Computed values

TaRh2Al in Fm-3m by HSE06 → calculated bandgap 0.00 eV
Sr2MgPbS4 in P2/m by DD-r²SCANH → calculated bandgap 3.40 eV
tetragonal Ba2IrZnN in P4/mmm by PBEsol → calculated bandgap 0.00 eV
rhombohedral Bi2PS in R-3m, constrained to the Bi2AsS lattice by HSE06 → calculated bandgap 0.00 eV
rhombohedral Mg2Cd2HgTe5 in R3m, under biaxial strain of -1.2% in the (0001) plane by HSE06 → calculated bandgap 1.33 eV
hexagonal La2PtPdP2 in P-6m2, under biaxial strain of +2% in the (0001) plane by HSE06 → calculated bandgap 0.00 eV
monoclinic Ba2HgS2Br2 in C2/m by HISS+SOC → calculated bandgap 4.56 eV
V2MoTe6 in C2/m, -1.5% uniaxial strain along [010] by SOGGA → calculated bandgap 0.00 eV
tetragonal Mo7Cu in P4/mmm by HSE06 → calculated bandgap 0.00 eV
monoclinic Rh2Cu3 in C2/m by HSE06 → calculated bandgap 0.00 eV
orthorhombic ScTaB4 in Immm by HSE06 → calculated bandgap 0.00 eV
rhombohedral ZnBi2TiO6 in R3 by PBEsol → calculated bandgap 2.71 eV
orthorhombic Ti5Mo3 in Pmm2 by OFR2 → calculated bandgap 0.00 eV [expt.: Ti0.625Mo0.375 (alloy, bcc, Im-3m): band gap = 0 eV (a metal, no gap)]
tetragonal Hg2ZnSe2Te in I-4m2 by HSE06 → calculated bandgap 0.31 eV
tetragonal HfPd6Zn in P4/mmm, under biaxial strain of +1.5% in the (001) plane by HSE06 → calculated bandgap 0.00 eV
triclinic LaSeO3F in P-1, uniaxially strained by -1.5% along [001] by M08-SO → calculated bandgap 8.08 eV
orthorhombic GePtS2Se2 in Imm2, constrained to the SnPtS2Se2 lattice by rev-vdW-DF2 → calculated bandgap 0.24 eV
orthorhombic CaCu2C2 in Fddd, constrained to the CaRu2C2 lattice by HSE06 → calculated bandgap 0.00 eV
Mo2O3 in R-3c, +1.5% uniaxial strain along [11-20], other dimensions held by PBEsol+DMFT → calculated bandgap 0.00 eV
CdAl4P4Se in R3m by r²SCAN+D3(BJ)-ATM → calculated bandgap 1.84 eV
trigonal Cd2Be2SeTe3 in P3m1 by HSE06 → calculated bandgap 1.51 eV
TiGeO4 in Cmmm by DD-PBE0 → calculated bandgap 2.80 eV
Ga2AlBP4 in P-42m, on the lattice of Ga2AlBAs4 by PBEsol → calculated bandgap 0.84 eV
Cd2MgHg2ZnS6 in Cm by HSE06 → calculated bandgap 1.85 eV
KLiAg3NBr2 in R3m by HSE06 → calculated bandgap 0.00 eV
monoclinic ordered AlSe0.5S0.5 in P2/m by evGW@r²SCAN → calculated bandgap 3.05 eV
akimotoite (MgSiO3) in R-3 by LDA → calculated bandgap 6.02 eV [expt.: MgSiO3 (enstatite, Pbca): band gap = 8.8 eV (300 K, normal-incidence specular reflectance)]
monoclinic RbC2N2Br in C2/m, under biaxial strain of -1.5% in the (001) plane by GW (G₀W₀@HSE06) → calculated bandgap 8.61 eV
tetragonal Ti2HfZn in I4/mmm by r2SCAN → calculated bandgap 0.00 eV
trigonal CdIr2Sn2 in P-3m1, under biaxial strain of +2% in the (0001) plane by HISS → calculated bandgap 0.00 eV
AlGa3N2P2 in P3m1, on the lattice of AlGa3N2As2 by LAK → calculated bandgap 0.00 eV
NbIrIn in P-62m by HSE06 → calculated bandgap 0.00 eV